Simulation summary

PtCd3 in P4/mmm was studied in BEEF-vdW, where its electronic density of states near the Fermi level (within about 0.2 eV) equals 0.355 states/eV per atom.
Hf2CSi in P63/mmc was studied in PBEsol+SOC, where its electronic density of states near the Fermi level (within about 0.2 eV) equals 0.329 states/eV per atom.
Within vdW-DF-cx, CaAlF6 in Fm-3m (-0.75% uniaxial strain along [111]) is found to have an electronic density of states near the Fermi level (within about 0.2 eV) of 1.416 states/eV per atom, a total energy per atom referenced to zero strain of 0.042 meV atom⁻¹ and an axial stress under uniaxial loading (tensile positive) of -0.127 GPa.
Within DFT (r2SCAN), MnP-type WP (-1% [100] uniaxial strain) is found to have an electronic density of states near the Fermi level (within about 0.2 eV) of 0.367 states/eV per atom, a total energy per atom referenced to zero strain of 1.172 meV atom⁻¹ and an axial stress under uniaxial loading (tensile positive) of -2.597 GPa.
Within optB86b-vdW+SOC, half-Heusler MnCoTe (-3% [111] uniaxial strain) is found to have an electronic density of states near the Fermi level (within about 0.2 eV) of 0.437 states/eV per atom, a maximum spin magnetic moment on a single atom of 3.445 μ_B and a largest single-atom μ_orb (magnitude) of 0.028 μ_B.
Within AM05, orthorhombic W₃V in Cmcm is found to have an electronic density of states near the Fermi level (within about 0.2 eV) of 0.396 states/eV per atom.
Within DFT-PBEsol, tetragonal HfFeNiSi₂ in I-4m2 (-0.8% [001] uniaxial strain) is found to have an electronic density of states near the Fermi level (within about 0.2 eV) of 0.591 states/eV per atom, a total energy per atom referenced to zero strain of 0.759 meV atom⁻¹ and an axial stress under uniaxial loading (tensile positive) of -1.977 GPa.
Within DFT (r2SCAN), L12 Pt₃Cd is found to have an electronic density of states near the Fermi level (within about 0.2 eV) of 0.940 states/eV per atom.